1. Sc8O7 [P4332]: DFT-r2SCAN net spin moment 0.00 μB per atom
2. V7Fe17Ga4Al4 [P4/mmm, no. 123]: DFT-r2SCAN (remark: the magnetic order is undecided) net spin moment 0.34 μB per atom
3. Co2Al9 [P2_1/c, no. 14]: time-dependent r²SCAN energy loss at the strongest EEL peak by time-dependent density functional theory 16.9 eV
4. CoMoTe4 [P3m1]: r²SCAN+rVV10 shear elastic modulus 26 GPa, Young's modulus E 67 GPa
5. Cu7Be6 [P4/m], (320) surface: DFT-r2SCAN surface energy 2.04 J/m2
6. CaCdSnP2 [R-3m, no. 166]: DFT-r2SCAN V/N 23.6 Å^3/atom
7. KLa2Ga3Ge5As4O2 [Pm, no. 6]: DFT-HSE06 V/N 22.8 Å^3/atom
8. CaAgCdO3 [P-1, no. 2]: DFT-r2SCAN V/N 13.3 Å^3/atom
9. Cu2F [R-3m]: optB86b-vdW ΔH_f -0.69 eV per atom
10. LiBiS2 [Pnma, no. 62]: DFT-r2SCAN theoretical lowest direct bandgap 2.03 eV
11. cubic pyrochlore scandium digermanate: r²SCAN+rVV10 V/N 10.0 Å^3/atom
12. Y2W3O12 (yttrium tungstate) [P2_1/c, no. 14]: DFT-r2SCAN V/N 13.1 Å^3/atom
13. PbBiZrNbO7 [P41]: r²SCANh V/N 14.4 Å^3/atom
14. Ti2Be2C3 [P63/mmc]: DFT-r2SCAN ρ 4.00 g cm⁻³, decomposition energy ΔE_d (compound minus competing phases) 133 meV per atom, atomization energy per atom 6.23 eV per atom, electronic DOS g(E_F) 0.11 per eV per atom
15. Re3Ni [Pm-3m], (110) surface, no spin: DFT-PBEsol surface energy 3.48 J/m2
16. antiperovskite Mn3HgN: DFT-r2SCAN ferromagnetic stabilization energy relative to the lowest competing magnetic order -29 meV per magnetic atom
17. Sr4Dy4AgCu2AuTe6Se6 [Pm, no. 6]: r²SCAN+rVV10 V/N 27.2 Å^3/atom
18. YRh(BO3)2 [R-3]: DFT-r2SCAN K_0 181 GPa
19. Heusler Co2FeSi: DFT-r2SCAN net spin moment 1.50 μB per atom; vs observed: saturation moment per atom 1.49 μB
20. BaWS4 [I4_1/a, no. 88], gap: G0W0, wavelength: 589, thickness: 500: G0W0 from r²SCAN theoretical E_g (G0W0, target gap for shifting the spectrum) 2.81 eV
21. ZrV2O7 [R-3]: DD-RSH-CAM with spin-orbit coupling theoretical band gap 6.20 eV; vs observed: ZrV2O7 (Pa-3): optical gap 2.05 eV (ceramic, 298 K, UV-vis absorption)
22. K6Mg3As4S12 [I-43d, no. 220]: DFT-HSE06 theoretical band gap 3.81 eV
23. Ti6Ge2N9 [P-3m1, no. 164]: r²SCAN, for the best-conducting or the mean polarisation lowest plasmon energy for the most conductive or the average polarisation 2.07 eV
24. SnCl3 [R-3c]: r²SCAN+rVV10 ħω_p,a 2.12 eV, plasma frequency for light polarized along b 2.12 eV, plasma energy along the c direction 2.54 eV, ħω_p (largest principal component) 2.54 eV